Task: estimate the HSE06 result for BrCsHgI2(0 1 0) (P2_1/m) (d_slab = 16.8 Å).
Answer: surface energy 0.0 J/m2

Task: estimate the PET-OMat-S (machine-learned potential) result for the (100) surface of TiCo2Al (Imm2) (4.6 Å film).
Answer: surface energy 2.4 J/m2